Compound	Method	Remark	Result
Pnnm In4Te3(010) on I-43d Th3P4(110)	r2SCAN+rVV10	-	work of separation 0.937 J/m²; shortest distance across 2.51 Å; interface dipole 0.197 eV
trigonal Pr₂O₃(011̄1)/chalcopyrite AgGaTe₂(110) interface	r2SCAN+rVV10	-	work of separation 0.753 J/m²; shortest distance across 1.85 Å; interface dipole -1.32 eV
Ru(0001) deposited on TiN(001)	r2SCAN+rVV10	-	work of separation 2.82 J/m²; work of adhesion (at most twice the metal's surface energy) 2.82 J/m²; contact angle 97.6 degrees; spacing 2.16 Å
γ′-Cu₃Al(001)/rhombohedral IrF₃(0001) interface	r2SCAN+rVV10	this method failed a lab check: work of separation	work of separation 2.89 J/m²
CuAu(101) deposited on quartz-type GeO₂(0001)	r2SCAN+rVV10	this method failed a lab check: a work of adhesion's change between two substrates	work of separation 0.430 J/m²; work of adhesion (at most twice the metal's surface energy) 0.427 J/m²; contact angle 134 degrees
tetragonal Sn(110)/hexagonal Hf₅Si₃(101̄0) interface	r2SCAN+rVV10	-	work of separation 2.75 J/m²; shortest distance across 2.68 Å; contact potential 0.718 eV
cubic ZrRu(110)/L21 Co₂FeAl(110) interface	r2SCAN+rVV10	-	work of separation 4.26 J/m²; shortest distance across 2.60 Å; contact potential -0.567 eV
Zn(0001) deposited on Y₂SiO₅(001)	r2SCAN+rVV10	this method failed a lab check: a work of adhesion's change between two substrates	work of separation 0.840 J/m²; work of adhesion (at most twice the metal's surface energy) 0.836 J/m²; contact angle 63.4 degrees
B2 TiRe(100)/orthorhombic GeS(100) interface	r2SCAN+rVV10	this method failed a lab check: work of separation	work of separation 3.24 J/m²
cubic Pd₃Sn(100)/tetragonal Zr₂Ni(101) interface, coincidence cell 2	r2SCAN+rVV10	-	work of separation 4.31 J/m²; shortest distance across 2.46 Å; contact potential 1.42 eV
α-Al(100)/sodalite-type Ca₄Al₆O₁₃(100) interface	r2SCAN+rVV10	this method failed a lab check: work of separation	work of separation 0.812 J/m²
hexagonal Na₃Sb(0001)/TiO₂(101) (P4₂/mnm) interface	r2SCAN+rVV10	-	work of separation 0.757 J/m²; shortest distance across 2.28 Å; interface dipole -1.61 eV
Pm-3m BaMoO3(111) on P63/mmc MoSe2(0001)	r2SCAN+rVV10	this method failed a lab check: work of separation	work of separation 1.47 J/m²
δ-Ni₂Si(101)/hexagonal MnAs(101̄0) interface	r2SCAN+rVV10	-	work of separation 2.32 J/m²; shortest distance across 2.24 Å; contact potential 0.0587 eV
2L-V₂PdSe₆	r2SCAN+rVV10	this method failed a lab check: work of separation	work of separation 0.384 J/m²
hexagonal TaSi₂(0001)/α-Al(100) interface, coincidence cell 4	r2SCAN+rVV10	-	work of separation 3.00 J/m²; shortest distance across 2.46 Å; contact potential 0.00533 eV
PbFCl-type BaHBr(001)/trigonal Te(101̄0) interface	r2SCAN+rVV10	-	work of separation 0.228 J/m²; shortest distance across 3.53 Å; interface dipole 0.431 eV
cubic RuS₂(100)/trigonal La₂O₂S(011̄1) interface	r2SCAN+rVV10	-	work of separation 0.771 J/m²; shortest distance across 2.32 Å; interface dipole 0.988 eV
β-KBiS₂(101̄4)/rhombohedral GeTe(112̄0) interface, coincidence cell 2	r2SCAN+rVV10	-	work of separation 0.422 J/m²; shortest distance across 2.34 Å; interface dipole -0.968 eV